First-principles data

We ran r²SCAN+rVV10 shifted to the HSE06 gap on SiAsTe<sub>3</sub> [R-3, rhombohedral] and found that its calculated absorption onset relative to the band gap is 0.26 eV, its direct absorption onset at α = 10 μm⁻¹ is 1.58 eV, its α at 589 nm (direct transitions only) is 46 per μm and its ideal solar cell efficiency η (thickness L = 0.5 μm, direct absorption) is 25.4 %.

When Ra2InTaO6 [Fm-3m] is calculated with r²SCAN shifted to the HSE06 gap, the static refractive index n(0) is 2.05, the ion-clamped dielectric constant is 4.19, the real refractive index (589 nm) is 2.09, the V-number is 39, the direct absorption onset at α = 1 μm⁻¹ is 5.94 eV and the calculated absorption onset relative to the band gap is 0.29 eV.